Q: What does r²SCAN shifted to the HSE06 gap give for Na<sub>4</sub>SnS<sub>4</sub> (sodium tetrathiostannate) (P-42<sub>1</sub>c)?
A: The onset of direct absorption at 1 per μm is 3.36 eV, the theoretical onset above band gap is 0.17 eV, the onset of direct absorption at 10 per μm is 3.93 eV, the direct absorption at 589 nm is 0.00 per μm and the efficiency of an ideal solar cell 0.5 μm thick by direct absorption is 2.1 %.

Q: What does r²SCAN+rVV10 shifted to the HSE06 gap give for C<sub>15</sub>H<sub>11</sub>BrF<sub>3</sub>NO<sub>2</sub>S (P2<sub>1</sub>)?
A: The onset of direct absorption at 1 per μm is 4.68 eV, the theoretical onset above band gap is 0.02 eV, the onset of direct absorption at 10 per μm is 4.73 eV, the direct absorption at 589 nm is 0.00 per μm and the efficiency of an ideal solar cell 0.5 μm thick by direct absorption is 0.0 %.

Task: estimate the r²SCAN+rVV10 shifted to the HSE06 gap result for KScBr<sub>4</sub> (potassium scandium bromide) (C2/c).
Answer: onset of direct absorption at 1 per μm 4.27 eV, theoretical onset above band gap 0.13 eV, onset of direct absorption at 10 per μm 4.53 eV, direct absorption at 589 nm 0.00 per μm and efficiency of an ideal solar cell 0.5 μm thick by direct absorption 0.0 %

Q: What does r²SCAN+rVV10 shifted to the HSE06 gap give for C<sub>7</sub>H<sub>10</sub>CuN<sub>2</sub>O<sub>6</sub> (P-1)?
A: The onset of direct absorption at 1 per μm is 2.94 eV, the theoretical onset above band gap is 0.05 eV, the onset of direct absorption at 10 per μm is 3.47 eV, the direct absorption at 589 nm is 0.00 per μm and the efficiency of an ideal solar cell 0.5 μm thick by direct absorption is 5.0 %.

Task: estimate the r²SCAN shifted to the HSE06 gap result for NaBa3Y3Si6O20 (Ama2).
Answer: onset of direct absorption at 1 per μm 6.95 eV, theoretical onset above band gap 0.47 eV, onset of direct absorption at 10 per μm 7.72 eV, direct absorption at 589 nm 0.00 per μm and efficiency of an ideal solar cell 0.5 μm thick by direct absorption 0.0 %

Task: estimate the r²SCAN+rVV10 shifted to the HSE06 gap result for Ba1 S4 Si1 Zn1 (Fdd2).
Answer: onset of direct absorption at 1 per μm 4.62 eV, theoretical onset above band gap 0.47 eV, onset of direct absorption at 10 per μm 5.02 eV, direct absorption at 589 nm 0.00 per μm and efficiency of an ideal solar cell 0.5 μm thick by direct absorption 0.0 %

Q: What does r²SCAN+U shifted to the HSE06 gap give for Li2CoBr4 (P2/m)?
A: The onset of direct absorption at 1 per μm is 4.20 eV, the theoretical onset above band gap is 0.46 eV, the onset of direct absorption at 10 per μm is 4.80 eV, the direct absorption at 589 nm is 0.00 per μm and the efficiency of an ideal solar cell 0.5 μm thick by direct absorption is 0.0 %.

Q: What does r²SCAN+rVV10 shifted to the HSE06 gap give for Na<sub>3</sub>ReCl<sub>7</sub> (sodium rhenium chloride) (Cm)?
A: The onset of direct absorption at 1 per μm is 3.30 eV, the theoretical onset above band gap is 0.12 eV, the onset of direct absorption at 10 per μm is 3.35 eV, the direct absorption at 589 nm is 0.00 per μm and the efficiency of an ideal solar cell 0.5 μm thick by direct absorption is 1.2 %.

Q: What does r²SCAN shifted to the HSE06 gap give for N2 Na4 O2 W1 (P-1)?
A: The onset of direct absorption at 1 per μm is 3.59 eV, the theoretical onset above band gap is 0.32 eV, the onset of direct absorption at 10 per μm is 4.50 eV, the direct absorption at 589 nm is 0.00 per μm and the efficiency of an ideal solar cell 0.5 μm thick by direct absorption is 1.0 %.

Task: estimate the r²SCAN shifted to the HSE06 gap result for C1 N2 O2 Tm2 (P-3m1) (remark: 4f levels left out).
Answer: onset of direct absorption at 1 per μm 6.17 eV, theoretical onset above band gap 0.89 eV, onset of direct absorption at 10 per μm 6.53 eV, direct absorption at 589 nm 0.00 per μm and efficiency of an ideal solar cell 0.5 μm thick by direct absorption 0.0 %

Q: What does r²SCAN shifted to the HSE06 gap give for Sr<sub>3</sub>Ta<sub>2</sub>O<sub>8</sub> (strontium tantalum oxide) (C2/c)?
A: The onset of direct absorption at 1 per μm is 5.81 eV, the theoretical onset above band gap is 0.19 eV, the onset of direct absorption at 10 per μm is 6.16 eV, the direct absorption at 589 nm is 0.00 per μm and the efficiency of an ideal solar cell 0.5 μm thick by direct absorption is 0.0 %.

Q: What does r²SCAN shifted to the HSE06 gap give for Bi3SbO7 (P-1)?
A: The onset of direct absorption at 1 per μm is 3.83 eV, the theoretical onset above band gap is 0.31 eV, the onset of direct absorption at 10 per μm is 4.27 eV, the direct absorption at 589 nm is 0.00 per μm and the efficiency of an ideal solar cell 0.5 μm thick by direct absorption is 0.3 %.

Q: What does r²SCAN shifted to the HSE06 gap give for Mg4 O9 Sb2 (P-3c1)?
A: The onset of direct absorption at 1 per μm is 4.90 eV, the theoretical onset above band gap is 0.07 eV, the onset of direct absorption at 10 per μm is 5.46 eV, the direct absorption at 589 nm is 0.00 per μm and the efficiency of an ideal solar cell 0.5 μm thick by direct absorption is 0.0 %.

Q: What does r²SCAN shifted to the HSE06 gap give for TlNbO(P2O7) (P21/c)?
A: The onset of direct absorption at 1 per μm is 4.40 eV, the theoretical onset above band gap is 0.26 eV, the onset of direct absorption at 10 per μm is 5.12 eV, the direct absorption at 589 nm is 0.00 per μm and the efficiency of an ideal solar cell 0.5 μm thick by direct absorption is 0.0 %.

Q: What does r²SCAN+rVV10 shifted to the HSE06 gap give for Cs<sub>2</sub>MgBe<sub>2</sub>Se<sub>4</sub> (cesium magnesium beryllium selenide) (C2/m)?
A: The onset of direct absorption at 1 per μm is 3.89 eV, the theoretical onset above band gap is 0.54 eV, the onset of direct absorption at 10 per μm is 4.45 eV, the direct absorption at 589 nm is 0.00 per μm and the efficiency of an ideal solar cell 0.5 μm thick by direct absorption is 0.5 %.

Q: What does r²SCAN+U shifted to the HSE06 gap give for Fe1 Mn1 O4 Si1 (Pnma)?
A: The onset of direct absorption at 1 per μm is 3.85 eV, the theoretical onset above band gap is 0.56 eV, the onset of direct absorption at 10 per μm is 5.95 eV, the direct absorption at 589 nm is 0.00 per μm and the efficiency of an ideal solar cell 0.5 μm thick by direct absorption is 0.3 %.